First-principles data

- gaseous ScH2(NH2), name: amidodihydridoscandium: G0W0@ωB97X-D3(BJ)//ωB97X-D3(BJ) (remark: not checked against measurements) ionization energy of occupied level 1, counted from the highest, degenerate levels grouped 9.6 eV, ionization energy of occupied level 2, counted from the highest, degenerate levels grouped 10.1 eV, ionization energy of occupied level 3, counted from the highest, degenerate levels grouped 10.4 eV, ionization energy of occupied level 4, counted from the highest, degenerate levels grouped 13.1 eV, ionization energy of occupied level 5, counted from the highest, degenerate levels grouped 16.3 eV, ionization energy of occupied level 6, counted from the highest, degenerate levels grouped 25.9 eV